Simulation summary

LiNbO3-type LiOsO3 (R3c) (share: 5) was studied in HSE06 with 5% exact exchange, where its energy gap E_g from HSE06 with a mixing parameter of 5% equals 0.28 eV.